Calculated properties

| Crystal | Space group | Case | Theory | ΔE<sub>f</sub> [eV] |
|---|---|---|---|---|
| CoGa<sub>2</sub>Al<sub>6</sub> | P31m, no. 157 | neutral Al on the Ga site, 54-atom cell, from the pure elements | r2SCAN+SOC | 0.26 |